Calculated properties

the aqueous wet-etch step in which water, with help from NH₃, breaks the Si-O bond of the low-k OSG model Si(CH₃)₃-OSiH₃ (1 M etchant, 3 more waters treated explicitly, associative channel, distinct from the lowest-lying path found) was studied in ωB97M-V/C-PCM//B3LYP-D4 (remark: this method missed its lab check), where its overall free-energy barrier ΔG‡ (25 °C, largest climb from the reactants or any earlier minimum) equals 103.2 kJ/mol.
the aqueous cleavage of the Ge-O bond of Ge(OH)3-OGe(OH)3 (a cluster model of GeO2) by HBr (3 further explicit waters, etchant at 1 mol/L, its parts already together, associative path) was studied in ωB97M-V/C-PCM//B3LYP-D4 (remark: this method missed its lab check), where its overall free-energy barrier ΔG‡ (25 °C, largest climb from the reactants or any earlier minimum) equals 35.4 kJ/mol and its log₁₀(k_TST/s⁻¹) per bond (25 °C, [preassociated etchant] = 1 M) equals 6.6.
Si–H oxidation in SiH(GeH₃)F–H (SiGe cluster model) by H₂O₂(aq) (1 M etchant, +3 explicit H2O, multi-step oxidation) was studied in DLPNO-CCSD(T)/CBS//B3LYP-D4 plus ωB97M-V/SMD solvation (remark: this method missed its lab check), where its overall free-energy barrier ΔG‡ (25 °C, largest climb from the reactants or any earlier minimum) equals 108.2 kJ/mol and its log10 of the reaction rate per bond in 1/s from the Eyring equation at 25 °C with 1 M etchant equals -6.2.
the aqueous oxidation of the Si-Si bond of SiH2-SiH2 in the ring SiH2(SiH2)3 (a cluster model of amorphous silicon) by HO2⁻ (3 further explicit waters, etchant at 1 mol/L, a second alternative to the lowest path found, multistep oxidation) was studied in LC-ωPBE-D3(BJ)/SMD//B3LYP-D4 (remark: this method missed its lab check), where its overall free-energy barrier ΔG‡ (25 °C, largest climb from the reactants or any earlier minimum) equals 63.6 kJ/mol.
the aqueous cleavage of the Si-O bond of Si(OSiH3)2(CH3)-OSiH3 (a cluster model of a low-k organosilicate) by HF (3 further explicit waters, etchant at 1 mol/L, associative path) was studied in PBE0-D3(BJ)/SMD//B3LYP-D4 (remark: this method missed its lab check), where its overall free-energy barrier ΔG‡ (25 °C, largest climb from the reactants or any earlier minimum) equals 74.7 kJ/mol and its log10 of the reaction rate per bond in 1/s from the Eyring equation at 25 °C with 1 M etchant equals -0.3.
Within PBE0-D3(BJ)/SMD//B3LYP-D4, hydrolytic Si–N scission by the acid H₃O⁺(aq) in a Si(NH₂)(OH)₂-N(SiH₃)₂ cluster representing silicon nitride (associative pathway, 3 additional explicit waters, etchant concentration 1 mol/L) (remark: this method missed its lab check; ωB97M-V's Si-N barriers are far below those from measured etch rates) is found to have an overall free-energy barrier ΔG‡ (25 °C, largest climb from the reactants or any earlier minimum) of 37.6 kJ/mol and a log10 of the reaction rate per bond in 1/s from the Eyring equation at 25 °C with 1 M etchant of 6.2.
the reaction in water of the OH⁻ anion with the silicon nitride model compound Si(OH)₃-NH₂ to break the Si–N bond (no further explicit waters, etchant at 1 mol/L, associative path) was studied in PBE0-D3(BJ)/SMD//B3LYP-D4 (remark: this method missed its lab check; with so few waters the separated reactants lie too high, so the etchant seems too reactive; ωB97M-V's Si-N barriers are far below those from measured etch rates), where its overall free-energy barrier ΔG‡ (25 °C, largest climb from the reactants or any earlier minimum) equals 88.7 kJ/mol and its log10 of the reaction rate per bond in 1/s from the Eyring equation at 25 °C with 1 M etchant equals -2.7.
the solution-phase oxidation by HO₂⁻ of the Ge–Si linkage in Ge(SiH₃)₂(OH)–SiH₃ (a cluster mimicking SiGe, with water as solvent) (1 M etchant, +3 explicit H2O, multi-step oxidation) was studied in ωB97M-V/SMD//B3LYP-D4 (remark: this method missed its lab check; ωB97M-V's barriers for Ge and SiGe are far above those from measured etch rates), where its overall free-energy barrier ΔG‡ (25 °C, largest climb from the reactants or any earlier minimum) equals 40.5 kJ/mol, its log10 of the reaction rate per bond in 1/s from the Eyring equation at 25 °C with 1 M etchant equals 5.7 and its dilute-limit log k at 25 °C (k = second-order Eyring rate constant per bond in M⁻¹ s⁻¹) equals 7.5.
Within PBE0-D3(BJ)/SMD//B3LYP-D4, the oxidation of the Si-Si bond in the silicon cluster model Si(SiH₃)F₂-SiH₃ by H₂SO₅ in aqueous solution (extra explicit H2O: 3, etchant: 1 M and preassociated, oxidation: multistep) (remark: this method missed its lab check) is found to have an overall free-energy barrier ΔG‡ (25 °C, largest climb from the reactants or any earlier minimum) of 67.7 kJ/mol and a log₁₀(k_TST/s⁻¹) per bond (25 °C, [preassociated etchant] = 1 M) of 0.9.
the aqueous cleavage of the Si-Sn bond of SiH2(OH)-SnH3 (a cluster model of SiGeSn) by F⁻ (3 further explicit waters, etchant at 1 mol/L, direct path with no adduct) was studied in ωB97M-V/SMD//B3LYP-D4 (remark: this method missed its lab check; a lower path may exist), where its overall free-energy barrier ΔG‡ (25 °C, largest climb from the reactants or any earlier minimum) equals 48.6 kJ/mol, its log10 of the reaction rate per bond in 1/s from the Eyring equation at 25 °C with 1 M etchant equals 4.3 and its dilute-limit log k at 25 °C (k = second-order Eyring rate constant per bond in M⁻¹ s⁻¹) equals 4.3.
the solution-phase oxidation by HO₂⁻ of the Si–Ge linkage in Si(GeH₃)F₂–GeH₃ (a cluster mimicking SiGe, with water as solvent) (extra explicit H2O: 3, etchant: 1 mol/L, path: alternative to lowest found, mechanism: multistep oxidation) was studied in PBE0-D3(BJ)/SMD//B3LYP-D4 (remark: this method missed its lab check; rough, as a constrained structure stands in for a saddle; ωB97M-V's barriers for Ge and SiGe are far above those from measured etch rates), where its overall free-energy barrier ΔG‡ (25 °C, largest climb from the reactants or any earlier minimum) equals 57.5 kJ/mol.
Within PBE0-D3(BJ)/SMD//B3LYP-D4, the aqueous cleavage of the Si-O bond of SiF3-OSi(CH3)3 (a cluster model of a silylated oxide or low-k film) by H3PO4 (associative pathway, 3 additional explicit waters, etchant concentration 1 mol/L) (remark: this method missed its lab check) is found to have an overall free-energy barrier ΔG‡ (25 °C, largest climb from the reactants or any earlier minimum) of 55.6 kJ/mol and a log10 of the reaction rate per bond in 1/s from the Eyring equation at 25 °C with 1 M etchant of 3.1.
Within PBE0-D3(BJ)/SMD//B3LYP-D4, the aqueous cleavage of the In-O bond of In(OH)2(H2O)-OGa(OH)2(H2O) (a cluster model of an oxide of In, Ga, Zn or Sn, such as IGZO or ITO) by H2O2 (keeping its O-O bond) (3 further explicit waters, etchant at 1 mol/L, a path on which the metal first binds the new group) (remark: this method missed its lab check; the metal has fewer neighbors than in many solids, so may react far more easily than its film; the metal may hold too few waters; ωB97M-V's barriers on metals are below measured ones; forms with a further bridge, which can be much lower, were left out) is found to have an overall free-energy barrier ΔG‡ (25 °C, largest climb from the reactants or any earlier minimum) of 40.7 kJ/mol and a log10 of the reaction rate per bond in 1/s from the Eyring equation at 25 °C with 1 M etchant of 5.7.
the reaction of the OH⁻ anion with In(OH)₂(H₂O)–AsH₂ (model compound for InAs) that cleaves the In–As linkage in water (3 further explicit waters, etchant at 1 mol/L, an alternative to the lowest path found, hydrolysis) was studied in DLPNO-CCSD(T)/CBS//B3LYP-D4 plus ωB97M-V/SMD solvation (remark: this method missed its lab check; the metal has fewer neighbors than in many solids, so may react far more easily than its film; the metal may hold too few waters; ωB97M-V's barriers on metals are below measured ones), where its overall free-energy barrier ΔG‡ (25 °C, largest climb from the reactants or any earlier minimum) equals 114.8 kJ/mol.
the oxidation of the Si–H bond in the SiGe cluster model SiH₂(GeH₃)–H by HO₂⁻ in water (1 M etchant, +3 explicit H2O, multi-step oxidation) was studied in ωB97M-V/C-PCM//B3LYP-D4 (remark: this method missed its lab check; probably too high, as this functional overestimates saddles with a long O-O bond), where its overall free-energy barrier ΔG‡ (25 °C, largest climb from the reactants or any earlier minimum) equals 76.1 kJ/mol and its log10 of the reaction rate per bond in 1/s from the Eyring equation at 25 °C with 1 M etchant equals -0.5.
the reaction SiH(SiH₃)₂-SiH₃ + HF (Si-Si cleavage, aqueous, Si cluster model) (direct reaction in 1 M etchant without forming an adduct, 3 extra explicit solvent waters) was studied in ωB97M-V/C-PCM//B3LYP-D4 (remark: this method missed its lab check), where its overall free-energy barrier ΔG‡ (25 °C, largest climb from the reactants or any earlier minimum) equals 129.0 kJ/mol and its log10 of the reaction rate per bond in 1/s from the Eyring equation at 25 °C with 1 M etchant equals -9.8.